Formula, Space group, System, experimental value, Method, Remark, Top optical phonon [cm-1]
Ba2TiMnO6, P4/mmm, -, -, SevenNet-l3i5 (machine-learned potential), not the ground state; without LO-TO splitting, 587
TiO₂-II, "Pbcn, #60", "(010)-plane biaxial strain: +3%, cell clamped out of plane", "unstrained TiO2 (rutile, P42/mnm): highest zone-centre phonon 826 cm⁻¹ (single crystal, B2g mode)", DFT-PBE, without LO-TO splitting, 727
B2 CoAl, Pm-3m, -, -, SevenNet-0 (machine-learned potential), without LO-TO splitting, 247
Na₆GaAlF₁₂, "R3̄m, #166", -, -, PET-MAD-S 1.6 (machine-learned potential), without LO-TO splitting, 679
ordered Mg₀.₅Zn₀.₅Se, "P3m1, #156", -, -, DFT-PBEsol, without LO-TO splitting, 331
ThTc2Si2, I4/mmm, "+1.6% biaxial strain in the (001) plane, other dimensions held", -, SevenNet-l3i5 (machine-learned potential), without LO-TO splitting, 326
NaTl-type LiIn, -, at the lattice parameters of LiCd, -, DFT (LDA), without LO-TO splitting, 353
CsTlF2, P4/mmm, -, -, DFT-PBEsol, without LO-TO splitting, 192